Calculated properties

GGA-PBE run on Be1 O2 Zn1 in Pmn21, -1% (001) biaxial strain finished: unit-cell edge length a = 2.908 Å, lattice parameter b = 5.348 Å, lattice parameter c = 4.763 Å, mass density = 4.771 g/cm3, mean distance to the closest neighbouring atom = 1.725 Å, shortest Be–X distance (X in the first shell) = 1.611 Å
GGA-PBE run on Mg1 O6 Zn5 in P-4m2, uniaxial strain ∥ [100]: -0.75% finished: V/N = 12.3 Å3/atom